Simulation summary

Calculations on MoFe2Pt3 [P4/mmm, tetragonal] with HSEsol yield an electronic density of states near the Fermi level (within about 0.2 eV) of 0.419 states/eV per atom, a spin polarization near the Fermi level of -24.24 % and a max. atomic spin moment m_s of 3.465 Bohr magnetons. Calculations on the BaAu4As2 (100) surface [C2/m, monoclinic] (8.0 Å thick layer) with HISS yield an electronic density of states near the Fermi level (within about 0.2 eV) of 0.141 states/eV per atom. With r2SCAN, we obtain for the Hf2TaRu (110) surface [P4/mmm, tetragonal] (6.8 Å thick layer) an electronic density of states near the Fermi level (within about 0.2 eV) of 0.943 states/eV per atom. Calculations on the Pd4Au3 (110) surface [Immm, orthorhombic] (11.4 Å thick layer) with r2SCAN+D3(BJ)-ATM yield an electronic density of states near the Fermi level (within about 0.2 eV) of 1.222 states/eV per atom. Calculations on the MoPt6Ni5 (001) surface [Immm, orthorhombic] (11.4 Å thick layer) with r2SCAN yield an electronic density of states near the Fermi level (within about 0.2 eV) of 0.845 states/eV per atom, a spin polarization near the Fermi level of -44.42 % and a max. atomic spin moment m_s of 0.863 Bohr magnetons. With PBEsol, we obtain for a (110) film of Sc2HfGa (about 9 Å thick (on the ordered crystal's own axes), with In for the outermost Ga) an electronic density of states near the Fermi level (within about 0.2 eV) of 1.357 states/eV per atom. With WC, we obtain for the Au5Sn4 (110) surface [I4/m, tetragonal] (14.4 Å thick layer) an electronic density of states near the Fermi level (within about 0.2 eV) of 0.412 states/eV per atom. With r2SCAN, we obtain for the LiZrSe2 (10-10) surface [P-3m1, trigonal] (9.6 Å thick layer) an electronic density of states near the Fermi level (within about 0.2 eV) of 0.319 states/eV per atom. Calculations on the TiMo4 (0001) surface [R-3m, rhombohedral] (13.6 Å thick layer) with HSE06 yield an electronic density of states near the Fermi level (within about 0.2 eV) of 0.474 states/eV per atom. Calculations on the Pd3Au8 (100) surface [C2/m, monoclinic] (8.6 Å thick layer) with HISS yield an electronic density of states near the Fermi level (within about 0.2 eV) of 0.200 states/eV per atom. Calculations on the Nb3W4Mo (110) surface [P4mm, tetragonal] (11.2 Å thick layer) with HSEsol yield an electronic density of states near the Fermi level (within about 0.2 eV) of 0.574 states/eV per atom. With LDA, we obtain for the CuAl5 (110) surface [Pmmm, orthorhombic] (4.5 Å thick layer) (remark: doubtful) an electronic density of states near the Fermi level (within about 0.2 eV) of 0.431 states/eV per atom.